Simulation summary

DFT-r2SCAN predicts that Ca2MgO3 (P-3m1, no. 164) has a cell volume per atom of 12.2 Å^3/atom.
DFT-PBEsol gives Mo2NiPt (Pmm2, no. 25) a density of states N(E) averaged over approximately E_F ± 0.2 eV of 0.808 states/eV per atom, a Fermi-surface average of v_F of 3.332 10⁵ m/s, a G_VRH of 126.9 GPa, an E_Hill of 331.3 GPa, an isotropic Poisson ratio (VRH) of 0.305 and an isotropic aggregate V_P of 5.837 km/s.
DFT-r2SCAN predicts that BaFS2Sc (P4/mmm, no. 123) has a hole effective mass (harmonic mean over directions) of 0.535 m_0.
Stillinger-Weber (force field) gives CdSeTeZn (P3m1, no. 156) a cell volume per atom of 27.9 Å^3/atom.
DFT-HSE06 predicts that BaGa2GeMn (P4/mmm, no. 123) has a softest optical mode frequency at q = 0 (negative if unstable) of 108.2 cm^-1.
DFT-r2SCAN gives NbNiRuW (P-1, no. 2) a cell volume per atom of 14.3 Å^3/atom.
DFT-HSE06 predicts that Al4As2PSb (P-42m, no. 111) has a calculated lowest direct band-gap energy E_dir of 1.242 eV and a hole effective mass (harmonic mean over directions) of 0.262 m_0.
vdW-DF2 gives half-Heusler HfIrSb a softest optical mode frequency at q = 0 (negative if unstable) of 138.4 cm^-1.